CuIn5Se4S4 in P-42m, T = 600 K; r2SCAN+rVV10; frequency below which heat is carried in 100 nm grains (50%) 37 cm-1; frequency below which heat is carried in 100 nm grains (90%) 73 cm-1
Ra2ScO3F in I4mm, T = 300 K; r2SCAN; frequency below which heat is carried in 100 nm grains (50%) 59 cm-1; frequency below which heat is carried in 100 nm grains (90%) 329 cm-1
MgMnInO4 in P4_122, T = 300 K; r2SCAN+U; frequency below which heat is carried in 100 nm grains (50%) 75 cm-1; frequency below which heat is carried in 100 nm grains (90%) 197 cm-1
BaMn(SO4)2 in R-3, T = 600 K; r2SCAN+U; frequency below which heat is carried in 100 nm grains (50%) 55 cm-1; frequency below which heat is carried in 100 nm grains (90%) 168 cm-1
Ca3(BO3)P in P6_3/mmc, T = 300 K; r2SCAN; frequency below which heat is carried in 100 nm grains (50%) 98 cm-1; frequency below which heat is carried in 100 nm grains (90%) 226 cm-1
SrSO3 in P21/m, at 300 K; r2SCAN; frequency below which heat is carried in 100 nm grains (50%) 82 cm-1; frequency below which heat is carried in 100 nm grains (90%) 194 cm-1
Sr3BiN in P6_3/mmc, T = 600 K; r2SCAN+rVV10; frequency below which heat is carried in 100 nm grains (50%) 61 cm-1; frequency below which heat is carried in 100 nm grains (90%) 325 cm-1
Na5GdMo4O16 in I4_1/a, T = 300 K; r2SCAN; frequency below which heat is carried in 100 nm grains (50%) 42 cm-1; frequency below which heat is carried in 100 nm grains (90%) 165 cm-1